DFT results

* (010) ordered Mg₀.₅Hg₀.₅S surface (#8), thickness t = 10.3 Å: sX-LDA theoretical band gap 2.3 eV
* MoZnO₄ (#14): HSE06 minimum atomic pair distance r_min 1.746 Å
* Co₁₂Nb₂P₇ (#174), neutral vacancy on the phosphorus sublattice (VP) (next to 7 Co and 2 Nb), 42-atom supercell: N12 DOS within ~0.4 eV of EF 0.919 states/eV per atom, spin polarization near EF -11.26 %, total magnetization of the cell 9.155 μB, maximum local spin moment 0.750 μB
* Ti₂HfO (#65): SevenNet-l3i5 (machine-learned potential) V/N 15 Å^3/atom